(100) Pb₂OF₂ surface (space group P4₂/nmc, #137), 16.3 Å thick layer / SCAN+rVV10 / electron affinity 3.26 eV
(110) Cd₂OTe surface (space group I4̄2d, #122), 4.1 Å thick layer / r²SCAN / mean distance to the nearest neighbour 2.265 Å / distance between the film's outermost nuclei 3.494 Å / shortest distance between two atoms 2.101 Å
epsilon-FeSi / PBEsol+DMFT / largest lasting moment of a d shell in the paramagnet 0.299 μB / largest instantaneous moment of a d shell 1.622 μB
TiVO₃ (space group R32, #155), neutral antisite titanium on the vanadium sublattice, 40-atom supercell, referenced to the pure elements / TM (remark: doubtful: it includes the strain energy of another functional's geometry) / formation energy -1.14 eV
ordered Fe₂Ga₀.₅Al₂.₅ (space group P4/mmm, #123) / PBEsol / bulk modulus 151 GPa
AlBN₂ (space group P4̄m2, #115), neutral vacancy on the aluminum sublattice, 32-atom simulation cell / HSE06 (remark: doubtful: a hybrid seldom loses a moment, so this one has probably kept a false state from its start) / calculated widest gap near the Fermi level 2.912 eV / calculated gap between filled and empty levels 0.000 eV / net spin moment of the cell 0.000 μB / largest spin moment on one atom 0.000 μB
RhPtNiAl₃ (space group P4mm, #99), neutral antisite aluminum on the platinum sublattice, 24-atom simulation cell / r²SCAN+SOC / density of states within about 0.4 eV of the Fermi level 0.341 states/eV per atom
(112̄0) hexagonal TaSi₂ surface, 7.9 Å thick layer / HSEsol / density of states within about 0.2 eV of the Fermi level 0.344 states/eV per atom
ordered BaMg₂In₁.₅Ga₀.₅ (space group C222, #21), tin on the indium site (5-fold site), on 1 of 9 sublattice sites / HSE06 / density of states within about 0.4 eV of the Fermi level 0.474 states/eV per atom
LaPd₄Al (space group Cmmm, #65), neutral native lanthanum interstitial, 36-atom supercell, referenced to the pure elements / PET-MAD-S 1.6 (machine-learned potential) / formation energy 1.80 eV
ZrTe (space group P4/nmm, #129) / sX-LDA / calculated band gap 0.00 eV
FeIr₇ (space group I4/mmm, #139) / LDA / density of states within about 0.4 eV of the Fermi level 0.970 states/eV per atom / largest spin moment on one atom 2.576 μB
Sr4Ag (space group I4/m), (001) surface, 8.1 Å film / HSE03 (remark: doubtful: it includes the strain energy of another functional's geometry) / surface energy 0.43 J/m2
Nb₂AlW₁₂ (space group I4/m, #87) / r²SCAN / density 16.68 g/cm³ / mean distance to the nearest neighbour 2.730 Å / lattice constant a 7.119 Å / lattice constant c 9.500 Å / mean distance from Al to its 14 nearest neighbours 2.931 Å / mean distance from Nb to its 14 nearest neighbours 2.946 Å
MgBe3Po4 (space group P-43m) / HSE06 / calculated band gap 2.01 eV
TlCdF₂Br (space group P4mm, #99), 2D slab, 1-layer slab / EV93 (remark: doubtful) / ionization energy 2.28 eV
CuBiO2 (space group C2/m), (010) surface, 5.4 Å film / r²SCAN+D3(BJ) / surface energy 0.66 J/m2
Sb₂Se₂Te (space group R3̄m, #166), ruthenium on the antimony site, on 1 of 14 sublattice sites / PBEsol+DMFT / largest lasting moment of a d shell in the paramagnet 0.220 μB / largest instantaneous moment of a d shell 1.326 μB
ordered PtGe₀.₅Si₀.₅ (space group P2₁/m, #11), neutral vacancy on the silicon sublattice, 32-atom supercell, referenced to the pure elements / MACE-MPA-0 (machine-learned potential) / formation energy 1.38 eV
ScV₂ (space group I4/mmm, #139) / MS1 / density of states within about 0.2 eV of the Fermi level 0.893 states/eV per atom / mean Fermi velocity 2.996 10⁵ m/s
Cs2RuCl6 (space group Fm-3m), (110) surface, 14.3 Å film / r²SCAN / electron affinity 5.77 eV
(112̄0) RbMgIrCl₆ surface (space group P312, #149), 12.5 Å thick layer / HSE06 / calculated smallest direct gap 2.509 eV
Ba₂CaF₆ (space group Immm, #71), strontium on the barium site, on 1 of 8 sublattice sites / r²SCAN / lattice constant a 4.194 Å / lattice constant b 5.955 Å / lattice constant c 12.44 Å / mean distance from the doped site to its 8 nearest neighbours 2.537 Å / change in volume per atom -1.632 %
(100) Ca₂Pd₂Ag surface (space group Immm, #71), 8.9 Å thick layer / HSE12s+SOC / work function 3.12 eV
MnPd₁₄Ga (space group P4/mmm, #123), cadmium on the palladium site (site 2 of 5), on 1 of 28 sublattice sites / r²SCAN / density of states within about 0.4 eV of the Fermi level 0.934 states/eV per atom / spin polarisation near the Fermi level -11.67 % / largest spin moment on one atom 4.129 μB
BaSc2O4 (space group I41/amd), Pb substituting for Sc, 1 in 8 / PBEsol / substitution energy 6.78 eV
LaNi2GeSb (space group P4/nmm) / PET-OMat-S (machine-learned potential) / lowest optical phonon at the zone centre (negative if imaginary) 37.84 cm⁻¹
ZnV₂O₄ (space group R3m, #160), neutral vacancy on the oxygen sublattice (site 4 of 4), 28-atom simulation cell / PBEsol (remark: doubtful: the cell isn't fully relaxed) / density of states within about 0.4 eV of the Fermi level 0.559 states/eV per atom / spin polarisation near the Fermi level 76.96 % / net spin moment of the cell 16 μB / largest spin moment on one atom 1.609 μB
AgAl₅ (space group P3m1, #156), neutral native aluminum interstitial, 48-atom simulation cell, Al-rich chemical potentials / HSE06 (remark: doubtful: it includes the strain energy of another functional's geometry) / formation energy 2.54 eV
CaRuCoAs2 (space group I-4m2) / MACE-MPA-0 (machine-learned potential) / bulk modulus 66 GPa
HfTa3Si2 (space group Fmm2) / r²SCAN-L / density of states within about 0.4 eV of the Fermi level 0.546 states/eV per atom
half-Heusler ZrIrAs (space group F4̄3m, #216) / SevenNet-l3i5 (machine-learned potential) / volume 19.6 Å³/atom